DFT results

With DFT-HSE06, we obtain for CN$_{4}$Nb$_{3}$Ta$_{2}$ (P3m1) a D(E) averaged from about 0.2 eV below to about 0.2 eV above E$_{F}$ of 0.196 states/eV per atom.
Calculations on orthorhombic CuO$_{2}$Sr ([010]–[001] shear strain: +1.2%) with SG4 yield a D(E) averaged from about 0.2 eV below to about 0.2 eV above E$_{F}$ of 0.173 states/eV per atom, a strain energy per atom of 0.460 meV atom⁻¹ and a shearing stress (τ) of 0.868 GPa.
Calculations on WZnAl2 (I4/mmm) with r2SCAN+SOC yield a D(E) averaged from about 0.2 eV below to about 0.2 eV above E$_{F}$ of 0.067 states/eV per atom.
Calculations on Al$_{3}$CuNi$_{2}$ (P$\bar{3}$m1) with SCAN yield a D(E) averaged from about 0.2 eV below to about 0.2 eV above E$_{F}$ of 0.248 states/eV per atom.
Calculations on Ni$_{5}$Ta (Cmmm) with DFT-PBEsol yield a D(E) averaged from about 0.2 eV below to about 0.2 eV above E$_{F}$ of 0.803 states/eV per atom, a polycrystalline shear modulus in the Voigt-Reuss-Hill approximation of 101.5 GPa, a Young's modulus (Voigt–Reuss–Hill average) of 266.5 GPa, a Poisson's ratio from the Hill-averaged bulk and shear moduli of 0.313, a polycrystalline longitudinal sound velocity of 5.687 km s⁻¹ and a v$_{t}$ (polycrystal) of 2.969 km s⁻¹.
Calculations on SSiY$_{2}$ (R$\bar{3}$m) with WC yield a D(E) averaged from about 0.2 eV below to about 0.2 eV above E$_{F}$ of 0.320 states/eV per atom and a mean Fermi velocity ⟨v$_{F}$⟩ of 4.341 10⁵ m/s.
Calculations on CoNiZn$_{2}$ (P4/mmm) with DFT (LDA) yield a D(E) averaged from about 0.2 eV below to about 0.2 eV above E$_{F}$ of 0.611 states/eV per atom and a mean Fermi velocity ⟨v$_{F}$⟩ of 3.034 10⁵ m/s.
Calculations on Rh$_{2}$ScSi$_{2}$ (I4/mmm) with HISS yield a D(E) averaged from about 0.2 eV below to about 0.2 eV above E$_{F}$ of 0.307 states/eV per atom.
With DFT-HSE06, we obtain for ZrV3P2 (I4mm) a D(E) averaged from about 0.2 eV below to about 0.2 eV above E$_{F}$ of 0.484 states/eV per atom, a polycrystalline shear modulus in the Voigt-Reuss-Hill approximation of 82.44 GPa, a Young's modulus (Voigt–Reuss–Hill average) of 217.1 GPa, an elastic modulus C$_{11}$ of 244.1 GPa, an elastic modulus C$_{12}$ of 205.6 GPa and an elastic modulus C$_{13}$ of 129.9 GPa.
With DFT-r2SCAN, we obtain for L12 NiPt$_{3}$ ([110]–[001] shear strain: +4.5%) a D(E) averaged from about 0.2 eV below to about 0.2 eV above E$_{F}$ of 1.033 states/eV per atom, a mean Fermi velocity ⟨v$_{F}$⟩ of 3.411 10⁵ m/s, a spin polarisation in the vicinity of the Fermi level of -31.32 %, a largest local magnetic moment (spin contribution) of 1.073 μB and a shearing stress (τ) of 4.524 GPa.
Calculations on AlHfIrMg (F$\bar{4}$3m) with BLYP yield a D(E) averaged from about 0.2 eV below to about 0.2 eV above E$_{F}$ of 0.341 states/eV per atom and a mean Fermi velocity ⟨v$_{F}$⟩ of 3.576 10⁵ m/s.
Calculations on AuCuNNi$_{2}$ (P4/mmm) with DFT-PBEsol yield a D(E) averaged from about 0.2 eV below to about 0.2 eV above E$_{F}$ of 0.519 states/eV per atom, a polycrystalline shear modulus in the Voigt-Reuss-Hill approximation of 75.67 GPa, a Young's modulus (Voigt–Reuss–Hill average) of 203.8 GPa, an elastic modulus C$_{11}$ of 372.4 GPa, an elastic modulus C$_{12}$ of 174.7 GPa and an elastic modulus C$_{13}$ of 149.1 GPa.
Calculations on NbMn4In (F-43m) with DFT-PBEsol yield a D(E) averaged from about 0.2 eV below to about 0.2 eV above E$_{F}$ of 1.100 states/eV per atom, a spin polarisation in the vicinity of the Fermi level of 40.81 %, a polycrystalline shear modulus in the Voigt-Reuss-Hill approximation of 84.76 GPa, a Young's modulus (Voigt–Reuss–Hill average) of 225.3 GPa, an elastic modulus C$_{11}$ of 327.8 GPa and an elastic modulus C$_{12}$ of 165.9 GPa.
With DFT-HSE06, we obtain for Ge$_{2}$Nb$_{2}$TaZr (P4mm) a D(E) averaged from about 0.2 eV below to about 0.2 eV above E$_{F}$ of 0.260 states/eV per atom, an elastic modulus C$_{11}$ of 210.6 GPa, an elastic modulus C$_{12}$ of 223.1 GPa, an elastic modulus C$_{13}$ of 92.92 GPa, an elastic modulus C$_{33}$ of 368.9 GPa and an elastic modulus C$_{44}$ of 5.38 GPa.
Calculations on MgTaPd6 (P4/mmm) with DFT (LDA) yield a D(E) averaged from about 0.2 eV below to about 0.2 eV above E$_{F}$ of 0.462 states/eV per atom.
Calculations on BaGaRh$_{2}$ (R$\bar{3}$m) with r2SCAN+D3(BJ) yield a D(E) averaged from about 0.2 eV below to about 0.2 eV above E$_{F}$ of 0.668 states/eV per atom and a mean Fermi velocity ⟨v$_{F}$⟩ of 3.870 10⁵ m/s.
Calculations on AgAuS2 (C2/m) (+1% uniaxial strain along [100]) with r2SCAN-L yield a D(E) averaged from about 0.2 eV below to about 0.2 eV above E$_{F}$ of 0.100 states/eV per atom.
With DFT-PBEsol, we obtain for ordered Ta$_{0.5}$Nb$_{0.5}$CuSi$_{2}$ (P4mm) a D(E) averaged from about 0.2 eV below to about 0.2 eV above E$_{F}$ of 0.176 states/eV per atom, a polycrystalline shear modulus in the Voigt-Reuss-Hill approximation of 113.1 GPa, a Young's modulus (Voigt–Reuss–Hill average) of 280.8 GPa, an elastic modulus C$_{11}$ of 313.6 GPa, an elastic modulus C$_{12}$ of 139.6 GPa and an elastic modulus C$_{13}$ of 114.3 GPa.
Calculations on Al$_{3}$NbTi$_{2}$ (P$\bar{6}$m2) with DFT-HSE06 yield a D(E) averaged from about 0.2 eV below to about 0.2 eV above E$_{F}$ of 0.800 states/eV per atom.
Calculations on ZrCdZn2 (F-43m) with DFT (LDA) yield a D(E) averaged from about 0.2 eV below to about 0.2 eV above E$_{F}$ of 0.365 states/eV per atom and a mean Fermi velocity ⟨v$_{F}$⟩ of 4.893 10⁵ m/s.
With optB88-vdW, we obtain for In$_{2}$IrMg$_{4}$Pd (P$\bar{6}$m2) (same cell size and shape as Mg$_{4}$IrNiIn$_{2}$) a D(E) averaged from about 0.2 eV below to about 0.2 eV above E$_{F}$ of 0.494 states/eV per atom.
With r2SCAN+SOC, we obtain for Rh$_{2}$TaW$_{5}$ (P$\bar{4}$m2) a D(E) averaged from about 0.2 eV below to about 0.2 eV above E$_{F}$ of 0.987 states/eV per atom.
Calculations on CaAu2Si2 (I4/mmm) with rSCAN yield a D(E) averaged from about 0.2 eV below to about 0.2 eV above E$_{F}$ of 0.258 states/eV per atom.
With PBEsol+U, we obtain for OSc$_{6}$Zn$_{2}$ (Fm$\bar{3}$m) a D(E) averaged from about 0.2 eV below to about 0.2 eV above E$_{F}$ of 0.809 states/eV per atom.